{"compound": "LiCrO2 (lithium chromium oxide)", "space_group": "C2/m", "method": "PBEsol", "mean distance from the Li site to its 2 nearest neighbours [Å]": 2.056}
{"compound": "SrLiFeO3", "space_group": "P2/m", "method": "PBEsol", "mean distance from the Li site to its 2 nearest neighbours [Å]": 1.880}
{"compound": "LiCu7O4", "space_group": "C2/m", "method": "PBEsol", "mean distance from the Li site to its 2 nearest neighbours [Å]": 1.803}